We ran DFT-PBE on Ca2InTaO6 (P4/mmm) (remark: doubtful) and found that its hole mass (harmonic mean over directions) is 0.673 m_e.
When Re1 S2 Se2 W1 (#6) is calculated with DFT (LDA) (remark: doubtful: it includes the strain energy of another functional's geometry), the energy of formation is -0.60 eV per atom.
When AgCu<sub>3</sub>Ni<sub>2</sub>Sn<sub>2</sub> (Amm2) (at a pressure of 16 GPa) is calculated with DFT-PBE, the volume is 13.4 Å³ per atom.
When O<sub>6</sub>PbTiY<sub>2</sub> (R32) is calculated with DFT-r2SCAN, the mean electron mass is 2.46 electron masses.
When Li2HgGeO4 (C2221) (+3% uniaxial strain along [010]) is calculated with DFT-PBE, the volume is 13.4 Å³ per atom.
We ran SevenNet-l3i5 (machine-learned potential) on SScSeTl (R3m) and found that its volume is 25.1 Å³ per atom.
When Sn2GeSiO8 (C2) is calculated with MACE-MPA-0 (machine-learned potential), the energy of formation is -1.93 eV per atom.
We ran DFT-PBEsol on BrCu<sub>2</sub>N<sub>2</sub>Ta (P-6m2) and found that its volume is 12.9 Å³ per atom.
When Al<sub>4</sub>F<sub>3</sub>N<sub>3</sub> (C2) is calculated with DFT-PBEsol, the hole mass (harmonic mean over directions) is 1.919 m_e.
We ran PBE+D3(BJ) on Mo3ReS8 (P-6m2) and found that its energy of formation is -0.86 eV per atom.
We ran optB88-vdW on fluorite-type cobalt disilicide (Fm-3m) (remark: without LO-TO splitting) and found that its top optical phonon is 321 cm⁻¹.
We ran DFT-PBE on ScTaO<sub>4</sub> (scandium orthotantalate) (P-4m2) (at a pressure of 4.5 GPa) and found that its calculated smallest direct gap is 3.064 eV.